| Compound | Case | Method | Result |
|---|---|---|---|
| gaseous Ru(C2H4)(CO)2⁻ | doublet, anion of: dicarbonyl(ethylene)ruthenium | ωB97X-D3(BJ) | center-to-ligand d_min(Ru–C) 1.881 angstrom; longest Ru–C distance from the central atom to a ligand 2.136 angstrom; C–Ru–C interatomic angle 102 deg; C-Ru-C2H4 angle 129 degrees |
| gaseous RuCp(allyl)(CO)⁺ | doublet, cation of: (allyl)(carbonyl)(cyclopentadienyl)ruthenium | ωB97X-D3(BJ) | center-to-ligand d_min(Ru–C) 1.933 angstrom; longest Ru–C distance from the central atom to a ligand 2.263 angstrom; C–Ru–Cg angle (Cg = Cp ring centroid) 124 deg; C-Ru-allyl angle 97 degrees; Cp-Ru-allyl angle 134 degrees |
| gaseous Ru(allyl)(CO)2⁻ | singlet, anion of: (allyl)dicarbonylruthenium | ωB97X-D3(BJ) | center-to-ligand d_min(Ru–C) 1.838 angstrom; longest Ru–C distance from the central atom to a ligand 2.236 angstrom; C–Ru–C interatomic angle 93 deg; C-Ru-allyl angle 133 degrees |
| gaseous Ru(EtCp)(dmpd) | dmpd: 2,4-dimethylpentadienyl | PBE0-D3(BJ) | shortest Ru-C distance from centre to ligand 2.144 angstrom; longest distance from the central Ru to a coordinated C 2.214 angstrom; intrinsic atomic orbital charge of the central Ru atom 0.66 e; Bader partial charge on the central ruthenium atom 0.68 e |
| gaseous Ru(allyl)2(CO) | name: bis(allyl)(carbonyl)ruthenium | ωB97X-D3(BJ) | center-to-ligand d_min(Ru–C) 1.777 angstrom; longest Ru–C distance from the central atom to a ligand 2.166 angstrom; C-Ru-allyl angle 99 degrees; allyl-Ru-allyl angle 161 degrees |
| gaseous Ru(CO)3(PF3)⁻ | doublet, anion of: tricarbonyl(trifluorophosphine)ruthenium | ωB97X-D3(BJ) | center-to-ligand d_min(Ru–C) 1.880 angstrom; longest Ru–C distance from the central atom to a ligand 1.917 angstrom; ruthenium–phosphorus distance 2.140 angstrom; smallest C–Ru–C bond angle 97 deg; largest C–Ru–C bond angle 151 deg; smallest ∠(C–Ru–P) 98 deg |
| gaseous RuCpEt⁻ | doublet, anion of: (cyclopentadienyl)(ethyl)ruthenium | ωB97X-D3(BJ) | center-to-ligand d_min(Ru–C) 2.095 angstrom; longest Ru–C distance from the central atom to a ligand 2.262 angstrom; C–Ru–Cg angle (Cg = Cp ring centroid) 146 deg |
| gaseous Ru(MeCp)(NH2)⁻ | doublet, anion of: amido(methylcyclopentadienyl)ruthenium | ωB97X-D3(BJ) | center-to-ligand d_min(Ru–C) 2.125 angstrom; longest Ru–C distance from the central atom to a ligand 2.223 angstrom; ruthenium–nitrogen distance 1.974 angstrom; MeCp-Ru-N angle 154 degrees |
| gaseous Ru(dmbd)(CO)3⁺ | doublet, cation of: tricarbonyl(2,3-dimethylbutadiene)ruthenium | ωB97X-D3(BJ) | center-to-ligand d_min(Ru–C) 1.944 angstrom; longest Ru–C distance from the central atom to a ligand 2.262 angstrom; smallest C–Ru–C bond angle 94 deg; largest C–Ru–C bond angle 95 deg; smallest C-Ru-dmbd angle 106 degrees; largest C-Ru-dmbd angle 129 degrees |
| gaseous Ru(dmbd)(CO)3 | dmbd: 2,3-dimethylbutadiene | PBE0-D3(BJ) | shortest Ru-C distance, centre to ligand 1.912 angstrom; r_max(Ru–C), central atom to ligand 2.199 angstrom; intrinsic atomic orbital (IAO) charge of the central Ru atom 0.65 e; Q_Bader of the central Ru 0.78 e |
| gaseous Ru(allyl)⁺ | triplet, cation of: (allyl)ruthenium | ωB97X-D3(BJ) | center-to-ligand d_min(Ru–C) 2.097 angstrom; longest Ru–C distance from the central atom to a ligand 2.124 angstrom |